r2SCAN on HSE06 geometries gives Na on Mg's site next to Ti on Mg's site in MgO in Fm-3m (charge 0, spin 1/2, about Cs symmetry, nucleus: Na with 6 O at 2.19 to 2.24 Å, part of the defect, 2.97 Å from the atom with the most spin) a CQ(²³Na) of -0.49 MHz and a net unpaired spin inside the atomic Voronoi polyhedron of 0.001 electrons.